First-principles data

r2SCAN meta-GGA gives GeTiO3 (space group Pm-3m) a Poisson's ratio (Voigt–Reuss–Hill average) of 0.300, a longitudinal wave speed c<sub>L</sub> in a polycrystal of 8.147 km s⁻¹, a transverse acoustic velocity v<sub>T</sub> in polycrystalline form of 4.352 km s⁻¹ and a Debye temperature from elastic constants of 641.6 K.
DFT (PBEsol) gives hexagonal LiRh (space group P-6m2, No. 187) (under biaxial strain of -1% in the (0001) plane) a lowest optical phonon frequency at Γ (imaginary shown as negative) of 180.4 cm-1.
DFT (PBE) predicts that HfNbZrTiO$_8$ (space group #82) (+3.6% biaxial strain in the (001) plane, other dimensions held) has a total magnetic moment per atom of 0.0 Bohr magnetons per atom.
DFT-LDA predicts that B3N2P (space group Imm2) (+1.6% uniaxial strain along [100]) (remark: doubtful) has a direction-averaged hole mass m<sub>h</sub> (harmonic mean) of 0.354 m0.